DFT results

[HSE06@PBE] rhombohedral ordered GaSe0.5S0.5 (R3m, rhombohedral), 2D form, layer count 4 (remark: doubtful): ionization potential = 6.27 eV
[PBEsol] orthorhombic ordered Ga0.8Al0.2As (Imm2, orthorhombic), (100) surface, 6.0 Å thick film: ionization potential = 5.10 eV
[PBEsol] calcium fluoride (CaF2), (010)-oriented slab, around 7 angstroms thick, outermost fluorine swapped out for bromine: ionization potential = 7.50 eV
[r2SCAN+D3(BJ)] hexagonal ordered GaTe0.5Se0.5 (P63mc, hexagonal), 2D form, 1-layer (remark: doubtful): ionization potential = 5.70 eV